Simulation summary

Q: What does r2SCAN give for LaNiAu [C2/m]?
A: The interband ε2 (3 eV) is 11 and the interband ε2 (5 eV) is 7.1.

Task: estimate the r2SCAN result for Pd<sub>4</sub>ZrCa<sub>3</sub> [P4/mmm, no. 123].
Answer: interband ε2 (0.5 eV) 39, interband ε2 (0.75 eV) 66, interband ε2 (1 eV) 55, interband ε2 (1.25 eV) 32, interband ε2 (1.5 eV) 17 and interband ε2 (2 eV) 9.5

Task: estimate the r2SCAN result for In<sub>3</sub>ZnRh<sub>2</sub>Mg<sub>3</sub> [P-62m, no. 189].
Answer: interband ε2 (3 eV) 17 and interband ε2 (5 eV) 5.9

Task: estimate the r2SCAN result for HoGa3 [R-3m].
Answer: interband ε2 (3 eV) 16 and interband ε2 (5 eV) 7.0

Task: estimate the r2SCAN result for Ni<sub>4</sub>YP<sub>3</sub> [P4/mmm, no. 123].
Answer: interband ε2 (0.5 eV) 42, interband ε2 (0.75 eV) 22, interband ε2 (1 eV) 16, interband ε2 (1.25 eV) 15, interband ε2 (1.5 eV) 15 and interband ε2 (2 eV) 14

Task: estimate the r2SCAN result for Al<sub>9</sub>Ni<sub>3</sub>Dy [R32, no. 155].
Answer: interband ε2 (0.5 eV) 25, interband ε2 (0.75 eV) 13, interband ε2 (1 eV) 17, interband ε2 (1.25 eV) 20, interband ε2 (1.5 eV) 22 and interband ε2 (2 eV) 21

Q: What does r2SCAN give for YSn2 [Cmmm]?
A: The interband ε2 (3 eV) is 16 and the interband ε2 (5 eV) is 8.5.

Q: What does r2SCAN give for Y3Rh2Ga3 [Cmcm]?
A: The interband ε2 (0.5 eV) is 65, the interband ε2 (0.75 eV) is 44, the interband ε2 (1 eV) is 32, the interband ε2 (1.25 eV) is 26, the interband ε2 (1.5 eV) is 22 and the interband ε2 (2 eV) is 16.

Q: What does r2SCAN give for GaMn<sub>2</sub>C [R3m, no. 160]?
A: The interband ε2 (0.5 eV) is 40, the interband ε2 (0.75 eV) is 36, the interband ε2 (1 eV) is 31, the interband ε2 (1.25 eV) is 22, the interband ε2 (1.5 eV) is 22 and the interband ε2 (2 eV) is 26.

Task: estimate the r2SCAN result for V<sub>4</sub>GeSiN<sub>2</sub> [P-6m2, no. 187].
Answer: interband ε2 (3 eV) 11 and interband ε2 (5 eV) 12

Task: estimate the r2SCAN result for Al<sub>2</sub>AuNi [P4/mmm, no. 123].
Answer: interband ε2 (3 eV) 8.4 and interband ε2 (5 eV) 7.6

Task: estimate the r2SCAN result for SnPdMg<sub>5</sub> [P4/mmm, no. 123].
Answer: interband ε2 (3 eV) 12 and interband ε2 (5 eV) 3.6

Task: estimate the r2SCAN result for Mn<sub>2</sub>Ba<sub>2</sub>CsH<sub>11</sub> [I4/mmm, no. 139].
Answer: interband ε2 (0.5 eV) 12, interband ε2 (0.75 eV) 4.0, interband ε2 (1 eV) 5.8, interband ε2 (1.25 eV) 3.7, interband ε2 (1.5 eV) 1.9 and interband ε2 (2 eV) 1.6

Q: What does r2SCAN give for GaPdMg [P-6m2, no. 187]?
A: The interband ε2 (0.5 eV) is 26, the interband ε2 (0.75 eV) is 50, the interband ε2 (1 eV) is 29, the interband ε2 (1.25 eV) is 18, the interband ε2 (1.5 eV) is 19 and the interband ε2 (2 eV) is 20.

Q: What does r2SCAN give for In<sub>5</sub>IrZr [P4/mmm, no. 123]?
A: The interband ε2 (3 eV) is 17 and the interband ε2 (5 eV) is 9.8.

Task: estimate the r2SCAN result for Pt<sub>3</sub>Li<sub>2</sub>B [P4<sub>3</sub>32, no. 212].
Answer: interband ε2 (0.5 eV) 103, interband ε2 (0.75 eV) 59, interband ε2 (1 eV) 46, interband ε2 (1.25 eV) 31, interband ε2 (1.5 eV) 29 and interband ε2 (2 eV) 18

Q: What does r2SCAN give for Sn<sub>2</sub>Mg<sub>2</sub>Sc [Cmcm, no. 63]?
A: The interband ε2 (0.5 eV) is 90, the interband ε2 (0.75 eV) is 55, the interband ε2 (1 eV) is 42, the interband ε2 (1.25 eV) is 37, the interband ε2 (1.5 eV) is 35 and the interband ε2 (2 eV) is 31.

Task: estimate the r2SCAN+rVV10 result for PrSbTe [P4/nmm, no. 129].
Answer: interband ε2 (0.5 eV) 6.8, interband ε2 (0.75 eV) 8.4, interband ε2 (1 eV) 13, interband ε2 (1.25 eV) 14, interband ε2 (1.5 eV) 7.3 and interband ε2 (2 eV) 5.2

Q: What does r2SCAN give for InCu<sub>4</sub>Sc [F-43m, no. 216]?
A: The interband ε2 (0.5 eV) is 0.01, the interband ε2 (0.75 eV) is 8.9, the interband ε2 (1 eV) is 47, the interband ε2 (1.25 eV) is 91, the interband ε2 (1.5 eV) is 75 and the interband ε2 (2 eV) is 26.

Task: estimate the r2SCAN result for Sr2Au2Zn [Immm].
Answer: interband ε2 (3 eV) 4.7 and interband ε2 (5 eV) 4.4

Q: What does r2SCAN+rVV10 give for RuS [P4/nmm]?
A: The interband ε2 (3 eV) is 21 and the interband ε2 (5 eV) is 3.6.

Task: estimate the r2SCAN result for SnSc<sub>3</sub>Li<sub>3</sub>Ge<sub>2</sub> [P-62m, no. 189].
Answer: interband ε2 (3 eV) 12 and interband ε2 (5 eV) 7.4

Q: What does r2SCAN give for ZrSc<sub>2</sub>YN<sub>4</sub> [R3m, no. 160]?
A: The interband ε2 (0.5 eV) is 18, the interband ε2 (0.75 eV) is 23, the interband ε2 (1 eV) is 6.0, the interband ε2 (1.25 eV) is 2.4, the interband ε2 (1.5 eV) is 1.2 and the interband ε2 (2 eV) is 0.25.

Q: What does r2SCAN give for AlMnRh<sub>2</sub> [Fm-3m, no. 225]?
A: The interband ε2 (0.5 eV) is 36, the interband ε2 (0.75 eV) is 27, the interband ε2 (1 eV) is 30, the interband ε2 (1.25 eV) is 26, the interband ε2 (1.5 eV) is 23 and the interband ε2 (2 eV) is 19.

Task: estimate the r2SCAN result for Y2Pd2Sn [Immm].
Answer: interband ε2 (0.5 eV) 29, interband ε2 (0.75 eV) 33, interband ε2 (1 eV) 29, interband ε2 (1.25 eV) 29, interband ε2 (1.5 eV) 32 and interband ε2 (2 eV) 15

Q: What does r2SCAN give for Au2Zn2Sn [P4/mbm]?
A: The interband ε2 (0.5 eV) is 109, the interband ε2 (0.75 eV) is 83, the interband ε2 (1 eV) is 58, the interband ε2 (1.25 eV) is 48, the interband ε2 (1.5 eV) is 38 and the interband ε2 (2 eV) is 18.

Task: estimate the r2SCAN result for SnPdSb [F-43m, no. 216].
Answer: interband ε2 (3 eV) 11 and interband ε2 (5 eV) 7.6

Task: estimate the r2SCAN result for Sr2Pt5Cu5 [Pmmm].
Answer: interband ε2 (3 eV) 12 and interband ε2 (5 eV) 4.5

Task: estimate the r2SCAN result for In<sub>3</sub>Ag<sub>2</sub>Sr<sub>3</sub> [Cmcm, no. 63].
Answer: interband ε2 (0.5 eV) 82, interband ε2 (0.75 eV) 50, interband ε2 (1 eV) 27, interband ε2 (1.25 eV) 20, interband ε2 (1.5 eV) 19 and interband ε2 (2 eV) 13

Task: estimate the r2SCAN result for Zn<sub>3</sub>Pt<sub>2</sub>Sr [P6/mmm, no. 191].
Answer: interband ε2 (0.5 eV) 108, interband ε2 (0.75 eV) 36, interband ε2 (1 eV) 25, interband ε2 (1.25 eV) 24, interband ε2 (1.5 eV) 16 and interband ε2 (2 eV) 9.1

Task: estimate the r2SCAN result for Cu12Au3Zn [P4/mmm].
Answer: interband ε2 (3 eV) 6.8 and interband ε2 (5 eV) 5.6

Q: What does r2SCAN give for SnPd<sub>2</sub>Ba<sub>2</sub> [C2/c, no. 15]?
A: The interband ε2 (0.5 eV) is 51, the interband ε2 (0.75 eV) is 31, the interband ε2 (1 eV) is 24, the interband ε2 (1.25 eV) is 22, the interband ε2 (1.5 eV) is 19 and the interband ε2 (2 eV) is 14.